Simulation summary

LiSnTeI in P4/mmm | r2SCAN+rVV10 | magnetization M: 0.00 μ_B/atom
CsAuGa in Cmce | DFT-r2SCAN | magnetization M: 0.00 μ_B/atom
YFe4Pd2 in P4_2/mnm | DFT-r2SCAN | magnetization M: 1.73 μ_B/atom
cubic BaNbO3 | DFT-PBE | magnetization M: 0.00 μ_B/atom
MgFe4Al8 in I4/mmm | DFT-r2SCAN | magnetization M: 0.57 μ_B/atom
V2MoTc2Cl15 in C2 | r2SCAN+rVV10 | magnetization M: 0.00 μ_B/atom
ZnGa2SiSb4 in P-42m | HSE06+D3 | magnetization M: 0.00 μ_B/atom
magnesium tin nitride in Pmc2_1 | DFT-HSE06 | magnetization M: 0.00 μ_B/atom
iron(III) sulfate fluoride in C2/c | DFT-PBE | magnetization M: 0.00 μ_B/atom
Sr4FeBe(CN)4 in C2/m | DFT-r2SCAN | magnetization M: 0.00 μ_B/atom
manganese orthoborate in R-3 | r2SCAN+U | magnetization M: 0.00 μ_B/atom
KSn2Cl5 in I4/mcm | HSE06+D3 | magnetization M: 0.00 μ_B/atom